{"compound": "Al1 O6 Pb2 Ta1", "space_group": "Fm-3m", "method": "r2SCAN", "formation energy [eV atom⁻¹]": -2.43}
{"compound": "Mn1 Nb1 Sb1", "space_group": "P4/nmm", "method": "r2SCAN", "formation energy [eV atom⁻¹]": -0.25}
{"compound": "NbN", "space_group": "P-62m", "method": "r2SCAN", "formation energy [eV atom⁻¹]": -1.34, "lab value": "NbN (phase not stated): formation enthalpy -56.2 kcal/mol (298 K)"}
{"compound": "Cs2 Ge2 Pd9 Si2", "space_group": "P-62m", "method": "r2SCAN", "formation energy [eV atom⁻¹]": -0.32}
{"compound": "In7 P8 S32 Tl1", "space_group": "I-4", "method": "HSE06+D3", "formation energy [eV atom⁻¹]": -0.44}
{"compound": "K1 O6 Y6", "space_group": "I4/mmm", "method": "r²SCAN+rVV10", "formation energy [eV atom⁻¹]": -2.92}
{"compound": "RhVO4", "space_group": "Cmcm", "method": "r2SCAN", "formation energy [eV atom⁻¹]": -1.86}
{"compound": "Ba1 O5 Sr4", "space_group": "R3m", "method": "r2SCAN", "formation energy [eV atom⁻¹]": -2.90}